Compound; Symmetry; Case; Functional; Surface energy per unit area [J/m^2]
TaRu3; R-3m; (0001) surface, ending in 3 Ru over Ta; DFT-r2SCAN; 2.56
Ba₂Ni₂Ge(0001) surface; #166; Ba-terminated, with Ni beneath; r2SCAN+rVV10; 0.41